{"compound": "bare W(110)", "system": "reaction [CH3O3S]* + HfCl4 → Cl* + [CH3O3S]HfCl3* at a full inhibitor layer of methanesulfonic acid (bound by MeSO3H → CH3SO3* + ½ H2; 6.1 per nm²), less one molecule per cell,, 1.48 nm² cell", "method": "r²SCAN+rVV10", "remark": "not checked against measurements; an unconfirmed saddle", "transition-state energy (relative to the separated reactants) [eV]": -0.63, "activation barrier (from the adsorbed state) [eV]": 0.65}
{"compound": "a Ga dangling bond (backed by three N) near the interface of Si3N4 on the polar faces of GaN", "system": "0.6 Å into the GaN from interface 1, the Ga face, (0001), of GaN against Si3N4, total charge 0, reaction: Ga• + H2 → Ga-H + H", "method": "DFT (r2SCAN)", "remark": "one path at one site in one model; a route with other bond changes is lower; the released atom ends up bonded, not free; an end point may not be fully relaxed; only H's modes are counted; not checked against measurements", "zero-point correction to the forward barrier (with hydrogen) [eV]": -0.111, "zero-point correction to the forward barrier (with deuterium) [eV]": -0.078, "zero-point correction to the reverse barrier (with hydrogen) [eV]": -0.115, "zero-point correction to the reverse barrier (with deuterium) [eV]": -0.081, "zero-point correction to the reaction energy (with hydrogen) [eV]": 0.005, "zero-point correction to the reaction energy (with deuterium) [eV]": 0.003}
{"compound": "W on Fe(100) in pseudomorphic registry", "method": "r²SCAN+rVV10", "biaxial misfit strain (positive if stretched) (against its own bcc (100)) [%]": -9.7, "biaxial misfit strain (positive if stretched) (against fcc (100) at the same volume per atom) [%]": 1.4}
{"compound": "amorphous Si36N22C28H54 (SiCN:H, [H] = 39 at.%)", "system": "reaction Si-CH3 + H2S → Si-SH + CH4 of one molecule with one Si-CH3 bond, at one 1.87 Å bond picked as typical, with the attacked Si bonded to 1 H and 3 C, and the leaving C to 3 H and 1 Si at angles of 105°, 113° and 114° to the bond, at the transition state", "method": "r²SCAN+rVV10", "remark": "the glass is a bond-switching model; the highest of 2 saddles", "imaginary wavenumber with the rest of the glass held still [cm-1]": 29, "distance from the attacked Si to the leaving C [Å]": 2.47, "distance from the attacked Si to the molecule's S [Å]": 3.86, "distance from the molecule's S to the transferred H [Å]": 2.33, "distance from the leaving C to the transferred H [Å]": 1.13}
{"compound": "Ir(111) with a quarter monolayer of O adsorbed at fcc hollows in a (2×2) pattern", "system": "surface Ir atom (bonded to O and 9 Ir, and to I of the adsorbate; 1.2 Å below the adsorbate-free surface's top heavy atom; one of 2 alike) beside reacted SiH2I2 (split into HISi (on Ir and O), OH (with O from the slab, with no bond to the surface) and I (on Ir)), surface coverage 0.98 nm⁻²", "method": "r²SCAN+rVV10", "remark": "other products may be lower", "bond length Ir-O [Å]": 2.07, "shortest bond length Ir-Ir [Å]": 2.65, "longest bond length Ir-Ir [Å]": 2.86, "bond length Ir-I (to the adsorbate) [Å]": 2.78}
{"compound": "a-ZrSiO4", "system": "one He atom, bottleneck in one glass cell, saddle-point geometry, ring composition 5 Zr + 4 Si + 9 O, center-to-nearest-atom distance 2.05 Å in the unperturbed host, shortest contact r(He···O) = 2.22 Å", "method": "r²SCAN+rVV10", "remark": "a learned potential made the glass", "harmonic wavenumber of the guest with the glass held still (highest mode) [cm-1]": 580, "harmonic wavenumber of the guest with the glass held still (2nd highest mode) [cm-1]": 320}
{"compound": "bare Cu(111) surface", "system": "reaction Hf(NMe2)4 → C8H23HfN4* + H* (by C-H scission; Hf(NMe2)4 = tetrakis(dimethylamido)hafnium) at a full inhibitor layer of pyridine (bound by pyridine → C5H4N* + ½ H2; 4.7 per nm²), less one molecule per cell,, lateral cell area 1.48 nm², under 10 Pa of gas", "method": "transition-state theory on rev-vdW-DF2//r²SCAN+rVV10", "remark": "not checked against measurements; from a constrained structure, not a true saddle; with estimated vibrations", "Arrhenius activation energy of the reaction from the adsorbed state (250 °C) [eV]": 1.42, "log10 of the rate constant of the reaction from the adsorbed state in s⁻¹ (250 °C)": -3.7, "log10 of the reaction probability per collision (250 °C)": -16.5}
{"compound": "first transition state in the aqueous oxidation of the Si-Si bond of Si(SiH3)2(OH)-SiH3 (a cluster model of silicon) by H2O2", "system": "2 further explicit waters, etchant at 1 mol/L, multistep oxidation; at this point: Si-O forms and 2 H transfers", "method": "ωB97M-V/SMD//B3LYP-D4", "Si-Si Wiberg bond order (bond to the leaving group)": 0.91, "intrinsic atomic orbital charge on the central Si [e]": 0.69, "intrinsic atomic orbital charge on the leaving Si [e]": 0.32, "Si-O Wiberg bond order (forming bond)": 0.41}
{"compound": "anatase titanium dioxide", "system": "iron replacing titanium (FeTi), charge +1, spin 3/2, about D2d symmetry, nucleus: O with 1 Fe at 1.85 Å and 2 Ti at 1.98 Å, 1.85 Å from the atom with the most spin, mean of 2 alike", "method": "r²SCAN on HSE06 geometries", "remark": "a lower, rearranged state exists", "quadrupole coupling eQVzz/h of ¹⁷O [MHz]": -4.17, "net spin on the atom (in its Voronoi cell) [electrons]": 0.065}
{"compound": "amorphous SiO2 with a free OH density of 1.4 nm⁻²", "system": "etch step (*O)3SiF + HF(g) → (*O)2SiF2 + *OH (HF breaking the Si-O back bond), at the Si atom initially bonded to one F (1.58 Å) and three O (1.63, 1.63, 1.65 Å), 1.65 Å bond cleaved, 1.45 nm² surface cell", "method": "RPBE//r²SCAN+rVV10", "remark": "not checked against measurements; one patch of a glass that a learned potential made; one site of one small amorphous model; other bonds change too; the surface is metastable, as it has a lower form", "reaction energy (from the separated reactants to the product) [eV]": -1.54}
{"compound": "gaseous InCl2⁺", "system": "singlet, cation of: indium dichloride", "method": "ωB97X-D3(BJ)", "harmonic wavenumber (mode 1 of 4 in ascending order) [cm-1]": 96, "harmonic wavenumber (mode 2 of 4 in ascending order) [cm-1]": 97, "harmonic wavenumber (mode 3 of 4 in ascending order) [cm-1]": 402, "harmonic wavenumber (mode 4 of 4 in ascending order) [cm-1]": 519}
{"compound": "HZO", "space_group": "Pc, monoclinic", "system": "pair made of carbon replacing oxygen and a vacant oxygen site (CO–VO), polar orthorhombic phase, Hf and Zr in alternate (001) planes, charge -1, spin 1/2, on the O site with 1 Hf and 2 Zr at a mean 2.11 Å and the O site with 2 Hf and 2 Zr at a mean 2.19 Å, about C1 symmetry, nucleus: Zr with 6 O at 2.11 to 2.23 Å, with the most spin", "method": "hybrid DFT (HSE06)", "remark": "this charge is never the stable one", "quadrupole coupling eQVzz/h of ⁹¹Zr [MHz]": -48.7, "field-gradient asymmetry η": 0.57, "net spin on the atom (in its Voronoi cell) [electrons]": 0.353, "net s spin on the atom (in its PAW sphere) [electrons]": 0.040, "net p spin on the atom (in its PAW sphere) [electrons]": 0.009, "net d spin on the atom (in its PAW sphere) [electrons]": 0.124}
{"compound": "intermediate in the aqueous cleavage of the Si-N bond of SiF3-NHSiH3 (a cluster model of silicon nitride) by F⁻", "system": "no further explicit waters, etchant at 1 mol/L, associative path; at this point: adduct", "method": "B3LYP-D4/C-PCM", "Si-N distance (bond to the leaving group) [Å]": 1.718}
{"compound": "the gas-phase dissociation AlMe2(OPh)⁺ → AlMe(OPh)⁺ (rearranged) + CH3", "method": "ωB97M-V//ωB97X-D3(BJ)", "remark": "not checked against measurements", "dissociation energy at 0 K [eV]": 2.09}
{"compound": "Mo(110) clean surface", "system": "reaction C5H5* → C5H4* + H* (ligand's decomposition on a metal; following CpH → C5H5* + H), 1.12 nm² supercell", "method": "r²SCAN+rVV10", "remark": "not checked against measurements", "reaction energy [eV]": -0.09, "reaction energy (to the product, at the best site found) [eV]": -0.38}
{"compound": "gas-phase adduct of Ru(C6H6) with CH3OH preceding oxidative addition to form RuH(C6H6)(CH3O)", "system": "spin multiplicity 3", "method": "ωB97X-D3(BJ)", "total Hirshfeld charge on the first reactant's atoms [e]": -0.16, "net spin population on the first reactant's atoms": 1.95}
{"compound": "amorphous indium gallium zinc oxide with an atomic ratio of In:Ga:Zn = 2:1:1", "system": "Ga atom (bonded to 4 O; 2.91 Å from the defect) at interstitial H (charge +1; as a hydroxyl; nearest metals Ga at 2.4 Å, In at 2.7 Å, In at 2.8 Å, Ga at 2.9 Å and Zn at 3.0 Å)", "method": "LAK on r²SCAN geometries", "remark": "such values missed their lab check; a learned potential made the glass", "quadrupole coupling C_Q of ⁷¹Ga [MHz]": 14.0}
{"compound": "amorphous HfO2 with 6.7 OH/nm²", "system": "bis(cyclopentadienyl)dimethylhafnium adsorbed on a full inhibitor layer of acetic acid (bound by AcOH + OH* → C2H3O2* + H2O; 6.7 per nm²), surface cell area 1.19 nm²", "method": "optB88-vdW//r²SCAN+rVV10", "remark": "not checked against measurements; one patch of a glass that a learned potential made", "molecular adsorption energy (negative if bound) [eV]": -1.02}
{"compound": "2×1-reconstructed clean Si(001)", "system": "reaction H2O(g) → OH* + H* (dissociative adsorption) at neighbouring atoms of two dimers in one row (bare Ge and bare Ge), 2.36 nm² supercell", "method": "RPBE//r²SCAN+rVV10", "remark": "not checked against measurements; a state with two lone dangling bonds may have a lower, spin-polarized form", "reaction energy (from the separated reactants to the product) [eV]": -0.38}
{"compound": "silicon", "system": "pair made of a substitutional bismuth impurity and carbon at an interstitial site (Bi_Si–C_i), charge +1, atom: Bi with 4 Si at 2.64 to 2.76 Å, part of the defect", "method": "r²SCAN ΔSCF", "remark": "such values missed their lab check, which had only other elements; one k-point can split like atoms by about 0.3 eV; the frozen core may make Bi's shifts too large", "core-level Bi 4f binding-energy shift (relative to Bi on Si's site at charge +1) [eV]": -0.08, "initial-state part of the Bi 4f shift (relative to Bi on Si's site at charge +1) [eV]": -0.03, "final-state (screening) part of the Bi 4f shift (relative to Bi on Si's site at charge +1) [eV]": -0.05}
{"compound": "amorphous indium gallium zinc oxide with an atomic ratio of In:Ga:Zn = 4:1:1", "system": "In atom (neighbours O at 2.10, 2.12, 2.14, 2.22, 2.26 and 2.28 Å; nearest metal Ga at 2.93 Å; 4.94 Å from the defect) at an O vacancy (charge +1; the missing O was bonded to 3 In and 1 Zn; nearest metals In at 2.0 Å, In at 2.3 Å, Zn at 2.4 Å, In at 2.4 Å and Zn at 3.2 Å)", "method": "LAK on r²SCAN geometries", "remark": "a learned potential made the glass; it may ionize in a larger cell; this form is never the stable one in HSE06", "net s spin on the atom (in its PAW sphere) [electrons]": 0.003, "net p spin on the atom (in its PAW sphere) [electrons]": 0.002, "net d spin on the atom (in its PAW sphere) [electrons]": 0.000}
{"compound": "gaseous sulfur dioxide (SO2)", "system": "O atom (bonded to S; one of 2 alike), single molecule in vacuum", "method": "r²SCAN on r²SCAN+rVV10 geometries", "Bader charge of O (ground state) [e]": -1.18, "Bader charge of O (with the core hole, counting its charge) [e]": -0.65}
{"compound": "gaseous Ni(PF3)4", "system": "name: tetrakis(trifluorophosphine)nickel", "method": "ωB97M-V//ωB97X-D3(BJ)", "remark": "not checked against measurements", "adiabatic electron affinity [eV]": 0.58, "anion vertical detachment energy [eV]": 3.26}
{"compound": "cyclo[C(CH2CH3)CH2CH2CH2CHCH](ads) on Ru(10-11)", "method": "rev-vdW-DF2", "remark": "this method missed its lab check", "formation energy (against CH4(g) and H2(g)) [eV]": 4.67}